Task: estimate the HSE06+D3 result for Hf4SnS3Se7 [P3m1] (+1.6% uniaxial strain along [1-100]).
Answer: theoretical band gap 0.95 eV

Task: estimate the r2SCANh result for ordered In0.5Ga0.5P0.25Sb0.75 [P3m1, no. 156] ((0001)-plane biaxial strain: -2.4%) (remark: doubtful).
Answer: theoretical band gap 0.16 eV